Compound  Space group  System  Theory  Remark  Result
HfSiO4 on Si(001)  -  Si atom (bonded to 4 O at 1.58 to 1.70 Å; 3.2 Å into the amorphous HfSiO4 from the interface) in a stack  HSE06 ΔSCF  atoms' shifts narrowly missed their lab check; one small model of the interface; the frozen core made Si's shifts 12% too large in test molecules; includes this model's interface dipole  ΔBE(Si 2p) vs. the mean in the Si interior 3.61 eV
acetic acid adsorbed on Ir(111), with a quarter layer of O in fcc hollows (2×2)  -  coverage 0.98 per nm², intact  rev-vdW-DF2  at best metastable, as a reacted form is lower in r2SCAN+rVV10  minimum O-Ir distance between adsorbate O and surface Ir 2.14 Å
gaseous TaH  -  name: tantalum monohydride  ωB97M-V//ωB97X-D3(BJ)  a ground state's spin is unsure  contribution of tantalum 6s atomic orbitals to the molecular orbital that loses an electron on vertical ionization 72 %; contribution of tantalum 5d atomic orbitals to the molecular orbital that loses an electron on vertical ionization 22 %; r_rms of the orbital vacated on vertical ionisation 1.8 Å
a-InGaZnO4 (low density, 4.75 g/cc)  -  O atom (bonded to 3 In; 3.39 Å from the defect) at an O vacancy (charge 0; the missing O was bonded to 3 In; nearest metals In at 1.8 Å, In at 1.9 Å, In at 2.3 Å, Ga at 3.2 Å and Zn at 3.6 Å)  LAK on r2SCAN geometries  such values missed their lab check; a learned potential made the glass  ¹⁷O quadrupole coupling C_Q (eQV_zz/h) 5.00 MHz
V_O near the a-HfO2/a-SiO2 interface  -  within a-SiO2, 3.1 Å beyond interface 1, first shell of 2 Si  HSE06  one site in one model  net spin moment, q = -2 0.00 Bohr magnetons; d(Si–Si), shortest across the vacancy in the -2 charge state 3.19 Å
gas-phase reaction [Ga(NH2)3]2 → 2 Ga(NH2)3  -  -  r2SCAN-D4//PBE0-D3(BJ)  not checked against measurements  dissociation enthalpy ΔH at 298 K 163.3 kJ/mol
atomic F adsorbed on fluorinated bixbyite In2O3(111), with 10.1 F per nm²  -  0.56/nm² coverage  r2SCAN+rVV10  not checked against measurements; the gap nearly closes, so it's sensitive to the cell and method; one of several forms of this termination; a bond of the surface opens  adsorption energy E_ads (negative = exothermic) -1.88 eV; Ead referenced to 0.5 F2 -1.02 eV
GaCl3 on hydroxylated wurtzite ZnO (10-10) with 3.0 on-top OH, 3.0 bridging OH and 3.0 co-adsorbed H2O molecules per nm²  -  associative (non-dissociative) adsorption at 0.75 nm⁻²  rev-vdW-DF2//r2SCAN+rVV10  not checked against measurements; counts from the monomer, though the vapour can be largely dimers; a bond of the surface opens  adsorption energy E_ads (negative = exothermic) -1.77 eV
amorphous Ga2O3  -  Ga atom (bonded to 4 O; 3.27 Å from the defect) at interstitial H (charge -1; as a hydroxyl; nearest metals Ga at 2.3 Å, Ga at 2.5 Å, Ga at 2.6 Å, Ga at 2.9 Å and Ga at 3.2 Å)  HSE06 on r2SCAN geometries  such values missed their lab check; a learned potential made the glass; metals trap two of the electrons, and in HSE06 such forms are almost never as stable as charge +1; includes a lasting rearrangement of the glass  gallium-71 quadrupolar coupling C_Q 22.4 MHz
NH2/Si(110):H, with each top-layer Si bonded to a single H  -  coverage 0.80 per nm², reacted: NH3 (with H from the surface, on Si)  RPBE-D3//r2SCAN+rVV10  not checked against measurements; electrons probably enter the slab's conduction band, so it's sensitive to the cell and method; other products may be lower  reactive adsorption energy from the gas (negative if exothermic) -1.61 eV
O interstitial in amorphous In-Zn-O (In:Zn = 5:1)  -  at a site where it relaxes in charge state 0 to a peroxide ion, with O–In bonds of 2.16 and 2.24 Å on one O and 2.16 and 2.28 Å on the other  HISS  a learned potential made the glass; not checked against measurements, and a related check on crystals missed; a single hole may be bound too weakly; one site in one model; includes a lasting rearrangement of the glass  effective electron correlation energy (U) -1.06 eV
hydrogenated amorphous silicon nitride (a-SiN:H, 20 at.% H, Si44N62H26 supercell)  -  reaction Si-N + H2 → Si-H + H-N of one molecule with one Si-N bond, 3-bond average, typical sites  r2SCAN on r2SCAN+rVV10 geometries  barely checked against measurements; the glass is a bond-switching model; probably about 0.2 eV too low, to judge by coupled cluster on molecules; at some sites the attacked bond doesn't fully break  saddle-point energy (isolated molecule + pristine glass taken as zero) 2.61 eV; energy barrier relative to the most stable pre-reaction complex at the bond 2.32 eV
an isolated pair of neutral Se and Pt atoms  -  lowest electronic state found, relative to the separate atoms  scalar-relativistic CCSD(T)  not checked against measurements; lacks spin-orbit coupling, which matters here  pair potential V(r) at r = 1.1 Å 131.4 eV; pair potential V(r) at r = 1.2 Å 80.41 eV; pair potential V(r) at r = 1.3 Å 48.64 eV; pair potential V(r) at r = 1.4 Å 28.60 eV; pair potential V(r) at r = 1.5 Å 15.86 eV; pair potential V(r) at r = 1.6 Å 7.751 eV
rhodium (Rh)  Fm-3m  atomic oxygen adsorbed on the (111) surface, unreconstructed vicinal (332), close-packed B-type steps (triangular microfacet), terrace width 12.3 Å, one O per 8.0 Å of step length, O at a step site bound to 2 step-edge Rh  PBEsol  converged only to about 0.04 eV  WF shift vs. the pristine surface 0.36 eV
pristine Ru(0001)  -  reaction MoO2Cl2 → MoOCl2* + O* at a full inhibitor layer of butanethiol (bound by BuSH → C4H9S* + ½ H2; 5.7 per nm²), less one molecule per cell,, surface cell area 1.57 nm²  r2SCAN+rVV10  not checked against measurements; the inhibitors move aside, over an unknown barrier; the top may be a constrained point on the way into the layer  apparent barrier (transition state vs. separated reactants) -0.32 eV; inhibitor-induced shift in transition-state energy (inhibited minus uninhibited surface, each at its best site) 2.74 eV
2H-WSe2 (P63/mmc) with a substitutional Re_W density of 6.7×10²⁰ cm⁻³ (4.17% of the W sublattice)  -  bulk layered crystal, periodic array of neutral dopants, at the undoped r2SCAN+rVV10 lattice, site symmetry mm2, no spin-orbit coupling  TASK on r2SCAN+rVV10 geometries  not checked against measurements; another form is close in energy, and other methods may prefer it  shift on doping of the fourth-lowest level into which the conduction band edge splits (minority spin) 0.118 eV; spectral weight of the fourth-lowest level into which the conduction band edge splits (minority spin) 19 %
AlN(0001) with θ(NH2) = 0.75 and θ(NH3) = 0.25 per top-layer Al atom  -  reaction N-H* + Ru(EtCp)2 → N-Ru(EtCp)* + EtCpH (Ru(EtCp)2 = bis(ethylcyclopentadienyl)ruthenium), surface cell area 1.00 nm²  rev-vdW-DF2//r2SCAN+rVV10  not checked against measurements; the polar slab has an unscreened field  ΔE_rxn (separated reactants → separated products) 1.05 eV
Sn(NMe2)4 adsorbed on TiN(111), with a full layer of O in the places of the next N  -  associative (non-dissociative) adsorption at 1.08 nm⁻²  r2SCAN+rVV10  not checked against measurements; an idealized termination; a bond of the surface opens  adsorption energy E_ads (negative = exothermic) -1.75 eV
gas-phase reaction ZnCpCl → ZnCp + Cl  -  -  CCSD(T)//PBE0-D3(BJ)  -  enthalpy of bond dissociation at 298 K 428.3 kJ/mol
SrAu3Al2  Pnma  r2SCAN-relaxed structure, b < c < a  r2SCAN  -  specific Sharvin conductance, (001) plane 0.336 ×10¹⁵ S/m²; specific Sharvin conductance, (100) plane 0.308 ×10¹⁵ S/m²; specific Sharvin conductance, (010) plane 0.361 ×10¹⁵ S/m²; specific Sharvin conductance, (110) plane 0.353 ×10¹⁵ S/m²; specific Sharvin conductance, (101) plane 0.326 ×10¹⁵ S/m²; specific Sharvin conductance, (011) plane 0.356 ×10¹⁵ S/m²
Ti solute at the Σ7(321)[-111] STGB of fcc Cu  -  solute coverage of one atom per 0.96 nm²  r2SCAN  this method missed its lab check  impurity segregation energy from substitutional solution in bulk copper, energetically most favourable site (negative if bound) -0.58 eV
cation–anion co-doped tetragonal HfO2 (P42/nmc) with Nb on 3.12% of cation sites and N on 1.56% of anion sites  -  0 GPa, Hf31NbO63N quasirandom supercell, single configuration  HSE06  not checked against measurements; the tetragonal cell is distorted, and is tetragonal only on average  theoretical bandgap energy (counting any defect levels) 5.01 eV
Re(0001) whose terrace holds 8.6 O atoms per nm²  -  etch step *ReO + *O → ReO2(g) (the Re is an adatom, and takes O from the terrace), 1.05 nm² supercell  rev-vdW-DF2//r2SCAN+rVV10  not checked against measurements  activation energy 0.86 eV
CoSn-type NiIn  -  structure optimized with r2SCAN  PBEsol  -  ⟨vF⟩ 6.79 ×10⁵ m/s